Simulation summary

Task: estimate the r2SCAN meta-GGA result for Fe4Ni (Fmmm) (remark: metallic, and in good metals electrons carry most of the heat).
Answer: K/G 3.31, longitudinal speed of sound 5.59 km/s, S-wave velocity V$_{S}$ 2.59 km/s, Debye sound velocity v$_{D}$ 2.92 km/s, Θ$_{D}$ 385 K and minimum lattice contribution to the thermal conductivity 1.2 W m-1 K-1

Task: estimate the r2SCAN meta-GGA result for vasilite (Pd$_{16}$S$_{7}$).
Answer: plasma frequency ω$_{p}$ 1.86 eV, RMS Fermi velocity 1.76 ×10⁵ m/s and electrical resistivity times electron MFP 27.4 ×10⁻¹⁶ Ω m²